DFT results

## bare (0001) face of Ru, one impact of a neutral 25 eV H atom, at normal incidence, aiming point 0.1 Å from the highest Ru atom, line of incidence 0.10 Å from surface Ru and 1.48 Å from Ru at a depth of 2.0 Å, substrate at 0 K, when the force on the projectile peaks
RPBE on r2SCAN geometries results
remark: not checked against measurements; the pseudopotentials make the closest collision's repulsion too high; one trajectory, not a mean; leaves out the loss to the electrons, which may be larger
potential energy (relative to the slab at rest and the projectile far away): 25.06 eV

## free sheet of graphene, one impact of a neutral 35 eV Ar atom, incident along the normal, on a line that passes 1.10 Å from C at the top and 1.11 Å from C at the top, slab at 0 K, at the moment of the greatest force on the projectile
r2SCAN+rVV10 on r2SCAN geometries results
remark: not checked against measurements; one trajectory, not a mean
potential energy (relative to the slab at rest and the projectile far away): 17.67 eV

## ML MoS<sub>2</sub>, one impact of a neutral 15 eV Ar atom, incident along the normal, on a line that passes 1.44 Å from S at the top and 1.89 Å from S at the top, slab at 0 K, at the moment of the greatest force on the projectile
RPBE on r2SCAN geometries results
remark: not checked against measurements; one trajectory, not a mean
potential energy (relative to the slab at rest and the projectile far away): 8.08 eV

## bare (111) face of Pt, one impact of a neutral 6.8 eV Xe atom, polar angle of incidence 45°, impact parameters of 0.97 Å and 1.34 Å with respect to two first-layer Pt atoms, surface temperature 0 K, evaluated when the force on the projectile peaks
r2SCAN+rVV10 on r2SCAN geometries results
remark: not checked against measurements; one trajectory, not a mean
potential energy (relative to the slab at rest and the projectile far away): 2.52 eV

## restructured model of amorphous Si<sub>3</sub>N<sub>4</sub> containing NH<sub>2</sub> and NH, one impact of a neutral 25 eV Ar atom, incident along the normal, on a line that passes 1.12 Å from N 4.2 Å below the top and 0.41 Å from Si 5.2 Å below the top, slab at 0 K, at the moment of the greatest force on the projectile
RPBE on r2SCAN geometries results
remark: not checked against measurements; one trajectory, not a mean; a learned potential made the glass
potential energy (relative to the slab at rest and the projectile far away): 9.05 eV

## bare monoclinic HfO2(-111), one impact of a neutral 25 eV H atom, incident along the normal, aimed at a point 0.1 Å from the highest Hf atom, on a line that passes 1.69 Å from O at the top and 0.10 Å from Hf 0.9 Å below the top, slab at 0 K, at the moment of the greatest force on the projectile
RPBE on r2SCAN geometries results
remark: not checked against measurements; one trajectory, not a mean
potential energy (relative to the slab at rest and the projectile far away): 24.68 eV

## bare (111) face of Cu, one impact of a neutral 75 eV Ar atom, at normal incidence, aiming point 0.1 Å from the highest Cu atom, line of incidence 0.10 Å from surface Cu and 1.36 Å from Cu at a depth of 2.1 Å, substrate at 0 K, when the force on the projectile peaks
PBEsol on r2SCAN geometries results
remark: not checked against measurements; the pseudopotentials make the closest collision's repulsion too high; one trajectory, not a mean
potential energy (relative to the slab at rest and the projectile far away): 45.75 eV

## rearranged form of amorphous SiO2 with F, one impact of a neutral 25 eV Ar atom, incident along the normal, on a line that passes 0.81 Å from F at the top and 1.47 Å from Si 1.3 Å below the top, slab at 0 K, at the moment of the greatest force on the projectile
r2SCAN results
remark: not checked against measurements; one trajectory, not a mean; a learned potential made the glass
potential energy (relative to the slab at rest and the projectile far away): 8.11 eV

## (2×1)-reconstructed silicon (100) surface with one fluorine atom bonded to each dimer atom, one impact of a neutral 25 eV Ar atom, incident along the normal, aimed at a point 0.1 Å from the highest Si atom, on a line that passes 0.59 Å from F 1.5 Å above the top and 0.10 Å from Si at the top, slab at 0 K, at the moment of the greatest force on the projectile
r2SCAN results
remark: not checked against measurements; one trajectory, not a mean
potential energy (relative to the slab at rest and the projectile far away): 8.53 eV

## bare (100) face of W, one impact of a neutral 8 eV He atom, incident along the normal, on a line that passes 1.81 Å from W at the top and 1.89 Å from W at the top, slab at 0 K, at the moment of the greatest force on the projectile
r2SCAN results
remark: not checked against measurements; one trajectory, not a mean
potential energy (relative to the slab at rest and the projectile far away): 7.42 eV

## bare (110) face of Mo, one impact of a neutral 25 eV Ar atom, incident along the normal, aimed at a point 0.1 Å from the middle of the widest gap between the top atoms, on a line that passes 1.56 Å from Mo at the top and 1.72 Å from Mo at the top, slab at 0 K, at the moment of the greatest force on the projectile
r2SCAN results
remark: not checked against measurements; one trajectory, not a mean
potential energy (relative to the slab at rest and the projectile far away): 13.84 eV

## pristine MgO(100), one impact of a neutral 35 eV Ar atom, incident along the normal, on a line that passes 1.09 Å from O at the top and 1.11 Å from Mg at the top, slab at 0 K, at the moment of the greatest force on the projectile
RPBE on r2SCAN geometries results
remark: not checked against measurements; one trajectory, not a mean
potential energy (relative to the slab at rest and the projectile far away): 15.16 eV

## clean Si<sub>0.5</sub>Ge<sub>0.5</sub>(100) with the p(2×2) buckled-dimer reconstruction, one impact of a neutral 25 eV Ar atom, incident along the normal, aimed at a point 0.1 Å from the highest Si atom, on a line that passes 0.10 Å from Si 0.9 Å below the top and 1.97 Å from Ge 3.1 Å below the top, slab at 0 K, at the moment of the greatest force on the projectile
RPBE on r2SCAN geometries results
remark: not checked against measurements; one trajectory, not a mean
potential energy (relative to the slab at rest and the projectile far away): 13.05 eV